Calculated properties

A (11-20) slab of gallium aluminum nitride (GaAlN2) in P3m1 (6.3 Å thin film) was studied in GGA-PBE, where its electron affinity χ equals 3.66 eV. Measurements on SiO2 (phase not stated) find an electron affinity of 0.9 eV. Within LDA, a (1 1 0) slab of silica in I-4 (12.3 Å thin film) is found to have an electron affinity χ of 4.28 eV. Within GGA-PBEsol, a 2D form of Ge4Te3Se is found to have an electron affinity χ of 3.52 eV. Within HSE, a (11-20) slab of InAlAsSb in P3m1 (6.5 Å thin film) is found to have an electron affinity χ of 4.22 eV.